Simulation summary

crystal  symmetry  case  method  remark  result
Pca2₁ HfO2 with La on 6.25% and P on 6.25% of the cation sites  -  stress-free, one Hf28La2P2O64 SQS, most favourable unconstrained ferroelectric reversal path identified in a cell of 32 f.u.  r²SCAN  not checked against measurements; the polar phase is strongly distorted  polarisation switching barrier 24.3 meV per formula unit
bare α-Al2O3(0001)  -  surface Al atom (bonded to 3 O, and to Cl of the adsorbate; 0.3 Å above the adsorbate-free surface's top heavy atom; one of 3 alike) beside intact adsorbed InCl3, coverage 0.73 per nm²  r2SCAN+rVV10  -  shortest Al-O bond distance 1.69 angstrom; maximum Al–O bond length 1.78 angstrom; bond length between surface Al and adsorbate Cl 2.30 angstrom
1T-HfS2  P-3m1  Gd on Hf's site  HSE  not checked against measurements  maximum stable charge state, q_max 0.00 e; lower limit of the stable charge states -1 e
AlN (aluminum nitride)  -  Ta_Al defect, charge -1, spin 3/2, about Cs symmetry, nucleus: Al with 4 N at 1.82 to 1.90 Å, 3.21 Å from the atom with the most spin, mean of 2 alike  HSE  sensitive to the k-mesh; the isotropic part lacks core polarization  ²⁷Al Fermi contact coupling A_iso 20.2 MHz; ²⁷Al dipolar hyperfine coupling b (A_∥ = a_iso + 2b) 0.99 MHz
IrSi (iridium monosilicide)  Pnma  zirconium impurity atoms dissolved, element-rich limits at μ_i = μ_i(pure element) or where a vacancy formation energy reaches zero, other compounds neglected  optB86b-vdW on r2SCAN geometries  the same calculation in r2SCAN missed its lab check; may not be converged with the cell's size; this route is in doubt  activation energy for Ir-vacancy-mediated diffusion at equilibrium under Ir-rich conditions, referenced to the most stable site 4.65 eV; Si-rich equilibrium activation enthalpy of diffusion via V_Ir, with its most stable site as the zero of energy 2.45 eV
amorphous Si3N4 with 4.3 NH2 and 4.3 NH per nm²  -  band of the rock of NH2 bonded to Si (the higher in wavenumber of 2 such; one mode per cell) at the reacting site after the step N-H* + Hf(NMe2)4 → N-Hf(NMe2)3* + HNMe2, 1.2 nm² cell  rev-vdW-DF2  such values missed their lab check in r2SCAN+rVV10; one small patch, and a learned potential made the glass; the product may have lower forms  band position (harmonic approximation) 892 cm⁻¹
AuAl2 (purple plague)  Fm-3m  N at a vacancy of Au near Au on Al's site  PBEsol + defect scattering theory  not checked against measurements; spin-orbit coupling would change it  residual resistivity increase per at.% of defects, dilute limit 20.3 μΩ cm per at.%
Al3Hf  I4/mmm  freestanding 1.16 nm (101) film, D0_22, 13-layer slab, both surfaces Al-terminated, cleavage plane 0.90 Å above the next Al plane, T = 300 K, transport along [1-1-1]  RPBE on rescaled r2SCAN geometries  not checked against measurements; partly reconstructed from the ideal cut  width-normalized ballistic conductance 5.07 G₀/nm; ballistic conductance normalised to cross-sectional area 0.333 ×10¹⁵ S/m²; (G_bal/A)/(G_bal/A)_bulk 0.703; σ/σ_bulk (same constant τ) 0.560
the aqueous cleavage of the Si-N bond of SiF3-N(SiH3)2 (a cluster model of silicon nitride) by acetic acid  -  3 further explicit waters, etchant at 1 mol/L, associative path  ωB97M-V/SMD//B3LYP-D4  this method missed its lab check  free energy of the adduct INT4 relative to the isolated reactants at 25 °C 1.7 kJ mol⁻¹; relative free energy of transition state 5 from the separated reactants, Si–N dissociation and H transfer, 25 °C 19.3 kJ mol⁻¹; Gibbs energy ΔG of the post-reactive complex relative to the reactants at infinite separation (25 °C) -2.3 kJ mol⁻¹
a-InZnO (In:Zn = 1:2)  -  Zn atom (bonded to 4 O; 2.99 Å from the defect) at interstitial H (charge +1; as a hydroxyl; nearest metals Zn at 2.4 Å, Zn at 2.5 Å, Zn at 2.5 Å, In at 2.6 Å and Zn at 2.6 Å)  r²SCAN  not checked against measurements; a learned potential made the glass; without the cell's charged background, about 0.2 eV higher per unit of positive charge; with the core hole its sign may differ  Zn 1s binding energy shift without final-state effects, relative to the Zn average in the defect-free film 0.23 eV; Zn 1s binding energy shift in the initial-state approximation, relative to the same atom without the defect 0.17 eV
V_O–N complex near the a-HfO2/a-InGa3Zn2O8 interface  -  1.4 Å into the a-InGa3Zn2O8 from interface 1  HISS  one site in one model; one charge is only metastable; the glass itself may hold the carrier; includes a wider rearrangement of the stack; the same calculation in HSE06 missed its lab check  (+1/0) charge transition level above the VBM of amorphous InGa3Zn2O8 3.86 eV
orthorhombic Hf0.5Zr0.5O2(100) on amorphous SiO2  -  O atom (bonded to 2 Si at 1.65 to 1.86 Å, 1 La at 2.46 Å and 1 Hf at 2.58 Å; bonded to the added La; 0.5 Å into the amorphous SiO2 from the interface) at an O vacancy with 2 La in place of Hf and Zr beside it (charge -2; 0.8 Å into the orthorhombic Hf0.5Zr0.5O2 from the interface) in a stack  HSE06 ΔSCF  atoms' shifts narrowly missed their lab check; one small model of the interface; the alloy is an ordered stand-in  E_B(O 1s, with defect) − E_B(O 1s, same atom without defect) -1.72 eV
low quartz (silica)  -  H_i–Sn_Si complex, net spin moment: 0 μB for charge +1, 1 μB for charge 0  HISS  such values missed their lab check  E_em for electron capture at q = +1 (vertical, if radiative) 1.74 eV; vertical photoionization energy for electron emission from charge state 0 6.24 eV; vertical emission energy for radiative hole capture at charge state 0 2.74 eV; vertical photoionisation energy for hole release from charge state +1 7.23 eV
(Ca, Zr)-codoped w-AlN with Ca on 8.33% and Zr on 8.33% of cation sites  -  (0001) layer biaxially strained by -2%, one Al40Ca4Zr4N48 quasirandom cell, no configurational averaging  r2SCAN+rVV10  -  mean q_B(Al) 2.50 e
the aqueous cleavage of the Ti-O bond of Ti(OH)3-OTi(OH)3 (a cluster model of TiO2) by acid hydrolysis with H3O⁺  -  6 further explicit waters, etchant at 1 mol/L, hydrolysis  ωB97M-V/SMD//B3LYP-D4  this method missed its lab check; the metal has fewer neighbors than in many solids, so may react far more easily than its film; the metal may hold too few waters; ωB97M-V's barriers on metals are below measured ones; forms with a further bridge, which can be much lower, were left out  gas-phase ΔE_el part of the activation Gibbs energy at 25 °C 68.6 kJ mol⁻¹; continuum solvation term of the activation Gibbs energy ΔG‡ at 25 °C -17.1 kJ mol⁻¹; ΔZPE term of the free-energy barrier ΔG‡ at 25 °C 2.7 kJ mol⁻¹; thermal enthalpy contribution to the Gibbs free energy of activation at 25 °C -1.5 kJ mol⁻¹; −TΔ‡S (25 °C) -0.5 kJ mol⁻¹
the aqueous cleavage of the Si-O bond of Si(OH)F2-OSiH3 (a cluster model of SiO2) by OH⁻  -  no further explicit waters, etchant at 1 mol/L, associative path  ωB97M-V/SMD//B3LYP-D4  this method missed its lab check; the change with temperature is unreliable; with so few waters the barrier may be far off  Gibbs energy of activation at 80 °C taken as the largest increase from the reactants or any preceding minimum 71.9 kJ mol⁻¹; log10 of the reaction rate per bond in 1/s from the Eyring equation at 80 °C with 1 M etchant 2.2
interstitial P in the Mo(100) subsurface  -  P coverage of 1.3 atoms/nm², most favorable site 2.15 to 4.3 Å beneath the surface  BEEF-vdW on rescaled rev-vdW-DF2 geometries  the same calculation in rev-vdW-DF2 missed its lab check on pure metals  absorption energy of P relative to PH3(g) − 3/2 H2(g) (negative = exothermic) 3.04 eV; energy with respect to surface-adsorbed P 6.28 eV
reaction Hf(HN(CH3)2)(N(CH3)2)2(NH2)(Cp)* → Hf(N(CH3)2)2(NH2)(Cp)* + HN(CH3)2* on Hf/N-terminated HfN(100)  -  -  optB88-vdW//rev-vdW-DF2  the same calculation in rev-vdW-DF2 missed its lab check; only an estimate, as no saddle converged  transition-state energy relative to the adsorbed reactant 0.28 eV
clean GaN(10-10) surface  -  surface N atom (bonded to H and 3 Ga; level with the adsorbate-free surface's top heavy atom) beside the adsorbed product of the step NH3 → NH2* + H* (NH3 dissociates at a bond to H), at a coverage of 1.01/nm²  PBEsol ΔSCF on r2SCAN+rVV10 geometries  its lab check passed, but had no case like this; the product may have lower forms  N 1s binding energy (referenced to the vacuum level of the adsorbate-free surface, calibrated to one measured line) 403.07 eV; N 1s CLS relative to the substrate component 0.99 eV
h-BN  P63/mmc  Mg on B's site next to N on B's site, at the measured lattice, charge 0, C1 symmetry  r²SCAN  -  shortest N–N bond length at the defect 1.320 angstrom; total spin magnetic moment 1 μ_B
Ru(0001) with one fcc-bound H atom per top-layer Ru atom  -  C atom (bonded to 3 F, and to Ru of the surface) of intact adsorbed CF3, at a coverage of 0.99/nm²  r2SCAN ΔSCF on r2SCAN+rVV10 geometries  not checked against measurements; at best metastable, as a reacted form is lower  XPS chemical shift of C 1s vs. C bonded to 4 H in CH4(g) (adsorbate-free surface work function added) 3.47 eV; C 1s binding-energy shift excluding final-state relaxation, with the pre-adsorption surface work function added (reference: C bonded to 4 H in gas-phase CH4) 6.98 eV; final-state (FS) term of the C 1s CLS (ref. C bound to 4 H in CH4 gas, adsorbate-free surface WF added) -3.51 eV
GaN, layered hexagonal, buckling suppressed by constraint, In dopant on 16.7% of cation sites  -  +2% biaxial strain relative to the wurtzite phase's (0001) plane, one Ga40In8N48 SQS cell  DFT-LDA  not checked against measurements  a-axis lattice constant 3.275 angstrom; unit-cell dimension along the c axis 4.922 angstrom
amorphous In-Ga-Zn oxide (In:Ga:Zn = 1:4:1)  -  Ga atom (bonded to 5 O; 2.63 Å from the defect) at an O vacancy (charge +2; the missing O was bonded to 2 Ga and 1 Zn; nearest metals Ga at 1.9 Å, Zn at 2.1 Å, Ga at 2.6 Å, Ga at 3.4 Å and Ga at 3.4 Å)  HSE06 on r2SCAN geometries  such values missed their lab check; a learned potential made the glass; includes a lasting rearrangement of the glass  ⁷¹Ga C_Q 16.5 MHz
CH2-bridged OSG (SiCOH) with CH2 at 25% of the bridging sites (modeled as Si32C16O48H32)  -  reaction Si-O + CH3OH → Si-OCH3 + H-O of one molecule with one Si-O bond, one site picked for a low TS, d(Si–O) = 1.63 Å, CN(attacked Si) = 4 O, CN(leaving O) = 2 Si, θ(Si–O–Si) = 134°, pre-reactive complex  r2SCAN+rVV10  the glass is a bond-switching model  internuclear distance r between the attacked silicon and the leaving oxygen 1.62 angstrom; Si–O_mol distance at the attacked Si 3.65 angstrom; O–H distance (O from the molecule, H the transferred atom) 0.97 angstrom; O···H distance (leaving atom to transferred atom) 4.00 angstrom